Simulation summary

We ran PBEsol+DMFT on a neutral Ti vacancy in TiCo2Ni (P4/mmm) (32-atom cell) and found that its largest local d moment surviving at long times in the paramagnet is 0.614 μ_B and its maximum short-time (τ = 0) d-shell moment is 1.624 μ_B.

We ran PBEsol+DMFT on Cu incorporated on the Co sublattice in Al2Ag2Co (R3m) (1 in every 7 substituted) and found that its largest local d moment surviving at long times in the paramagnet is 0.602 μ_B and its maximum short-time (τ = 0) d-shell moment is 1.502 μ_B.

We ran PBEsol+DMFT on the (11-20) surface of CuCo (R-3m) (3.7 Å thick layer) and found that its largest local d moment surviving at long times in the paramagnet is 1.442 μ_B, its maximum short-time (τ = 0) d-shell moment is 1.809 μ_B and its effective mass enhancement is 3.976.

We ran PBEsol+DMFT on Ga2MnV3C2 (P3m1) and found that its largest local d moment surviving at long times in the paramagnet is 1.069 μ_B and its maximum short-time (τ = 0) d-shell moment is 2.158 μ_B.

When Ta3V2N5 (P-6m2) is calculated with PBEsol+DMFT, the largest local d moment surviving at long times in the paramagnet is 0.000 μ_B and the maximum short-time (τ = 0) d-shell moment is 1.681 μ_B.

When a neutral Co-site vacancy (next to 10 Co and 2 Cu) in CuCo8 (I4/mmm) (supercell of 27 atoms) is calculated with PBEsol+DMFT, the largest local d moment surviving at long times in the paramagnet is 1.194 μ_B and the maximum short-time (τ = 0) d-shell moment is 1.730 μ_B.

We ran PBEsol+DMFT on Nb incorporated on the Cu sublattice in delafossite CuYO2 (R-3m) (x_Nb = 14.3%) (remark: doubtful: the cells may differ in a second way, such as a distortion that only some of them made, so their differences needn't come from the stated change) and found that its largest local d moment surviving at long times in the paramagnet is 1.604 μ_B and its maximum short-time (τ = 0) d-shell moment is 2.024 μ_B.

When the (10-10) surface of FeTaGe (P-62m) (10.7 Å thick layer) is calculated with PBEsol+DMFT, the largest local d moment surviving at long times in the paramagnet is 2.042 μ_B and the maximum short-time (τ = 0) d-shell moment is 2.424 μ_B.

We ran PBEsol+DMFT on Zn substituting for Cu in YCuF6 (R-3) (1 in 4) and found that its largest local d moment surviving at long times in the paramagnet is 1.768 μ_B and its maximum short-time (τ = 0) d-shell moment is 1.821 μ_B.

When the (110) surface of Nb2Ti2CN3 (P4mm) (8.7 Å thick layer) is calculated with PBEsol+DMFT, the largest local d moment surviving at long times in the paramagnet is 0.103 μ_B, the maximum short-time (τ = 0) d-shell moment is 1.649 μ_B and the effective mass enhancement is 1.121.

We ran PBEsol+DMFT on Co incorporated on the Hg sublattice in stannite-type SnHgCu2S4 (1 in every 4 substituted) and found that its largest local d moment surviving at long times in the paramagnet is 2.829 μ_B and its maximum short-time (τ = 0) d-shell moment is 2.878 μ_B.

We ran PBEsol+DMFT on Au4VSc (P4/mmm) and found that its largest local d moment surviving at long times in the paramagnet is 2.382 μ_B and its maximum short-time (τ = 0) d-shell moment is 2.859 μ_B.

When iron(III) niobate (FeNbO4) (C2/m) is calculated with PBEsol+DMFT (remark: not the ground state), the largest local d moment surviving at long times in the paramagnet is 4.692 μ_B and the maximum short-time (τ = 0) d-shell moment is 4.722 μ_B.

We ran PBEsol+DMFT on TiPd3Zn2 (P4/mmm) and found that its largest local d moment surviving at long times in the paramagnet is 0.394 μ_B, its maximum short-time (τ = 0) d-shell moment is 1.690 μ_B and its effective mass enhancement is 1.292.

When a neutral Mg-on-Au antisite defect (site 2 of 5) in Au14MnMg (P4/mmm) (supercell of 32 atoms) is calculated with PBEsol+DMFT, the largest local d moment surviving at long times in the paramagnet is 3.919 μ_B and the maximum short-time (τ = 0) d-shell moment is 3.992 μ_B.

We ran PBEsol+DMFT on a neutral Al-site vacancy in ordered FeGa0.5Al0.5 (P4/mmm) (supercell of 32 atoms) and found that its largest local d moment surviving at long times in the paramagnet is 1.384 μ_B and its maximum short-time (τ = 0) d-shell moment is 2.099 μ_B.

When RuCrMo2N4 (P3m1) is calculated with PBEsol+DMFT, the largest local d moment surviving at long times in the paramagnet is 0.308 μ_B and the maximum short-time (τ = 0) d-shell moment is 1.926 μ_B.

We ran PBEsol+DMFT on Ta2MnF12 (P-1) and found that its largest local d moment surviving at long times in the paramagnet is 4.908 μ_B and its maximum short-time (τ = 0) d-shell moment is 4.917 μ_B.

When a substitutional W impurity in face-centered cubic cobalt (1 in every 27 substituted) is calculated with PBEsol+DMFT, the largest local d moment surviving at long times in the paramagnet is 0.780 μ_B and the maximum short-time (τ = 0) d-shell moment is 1.638 μ_B.

When SnNiMn (F-43m) is calculated with PBEsol+DMFT, the largest local d moment surviving at long times in the paramagnet is 3.468 μ_B and the maximum short-time (τ = 0) d-shell moment is 3.641 μ_B.

When a neutral S-site vacancy in MnCuIn2S4 (I-42m) (supercell of 32 atoms) is calculated with PBEsol+DMFT, the largest local d moment surviving at long times in the paramagnet is 4.503 μ_B and the maximum short-time (τ = 0) d-shell moment is 4.547 μ_B.

We ran PBEsol+DMFT on the (101) surface of PdMoHf4 (P4/mmm) (9.4 Å thick layer) and found that its largest local d moment surviving at long times in the paramagnet is 0.274 μ_B, its maximum short-time (τ = 0) d-shell moment is 1.789 μ_B and its effective mass enhancement is 1.065.

When Mn2TaGe (P4/mmm) is calculated with PBEsol+DMFT, the largest local d moment surviving at long times in the paramagnet is 0.549 μ_B and the maximum short-time (τ = 0) d-shell moment is 1.919 μ_B.

When the (110) surface of Ni4HfMg3 (P4/mmm) (4.3 Å thick layer) is calculated with PBEsol+DMFT, the largest local d moment surviving at long times in the paramagnet is 0.100 μ_B, the maximum short-time (τ = 0) d-shell moment is 0.975 μ_B and the effective mass enhancement is 1.280.

We ran PBEsol+DMFT on Al4IrFe3 (P4/mmm) and found that its largest local d moment surviving at long times in the paramagnet is 0.658 μ_B, its maximum short-time (τ = 0) d-shell moment is 1.744 μ_B and its effective mass enhancement is 1.680.

When BiPd6O8 (Fm-3m) is calculated with PBEsol+DMFT, the largest local d moment surviving at long times in the paramagnet is 0.042 μ_B and the maximum short-time (τ = 0) d-shell moment is 0.866 μ_B.

We ran PBEsol+DMFT on Mn5FeGe3 (P63/mcm) and found that its largest local d moment surviving at long times in the paramagnet is 2.317 μ_B and its maximum short-time (τ = 0) d-shell moment is 2.833 μ_B.

We ran PBEsol+DMFT on the (110) surface of Al3Co2Fe (P4/mmm) (6.0 Å thick layer) and found that its largest local d moment surviving at long times in the paramagnet is 1.595 μ_B, its maximum short-time (τ = 0) d-shell moment is 2.154 μ_B and its effective mass enhancement is 3.268.

When a neutral Br-site vacancy in Bi2MnMgS4Br2 (C2/m) (supercell of 30 atoms) is calculated with PBEsol+DMFT (remark: not the ground state), the largest local d moment surviving at long times in the paramagnet is 4.814 μ_B and the maximum short-time (τ = 0) d-shell moment is 4.834 μ_B.

We ran PBEsol+DMFT on Zn incorporated on the Al sublattice (site 2 of 2) in Al3Nb2Hf4C3 (C2/c) (1 in every 6 substituted) and found that its largest local d moment surviving at long times in the paramagnet is 0.091 μ_B and its maximum short-time (τ = 0) d-shell moment is 1.692 μ_B.

We ran PBEsol+DMFT on a (101) film of HgTi (~14 Å thick, outermost Hg replaced by Ag) and found that its largest local d moment surviving at long times in the paramagnet is 0.835 μ_B, its maximum short-time (τ = 0) d-shell moment is 1.880 μ_B and its effective mass enhancement is 1.648.

When the (110) surface of manganese pyroarsenate (Mn2As2O7) (C2/m) (15.7 Å thick layer) is calculated with PBEsol+DMFT (remark: not the ground state), the largest local d moment surviving at long times in the paramagnet is 4.876 μ_B and the maximum short-time (τ = 0) d-shell moment is 4.889 μ_B.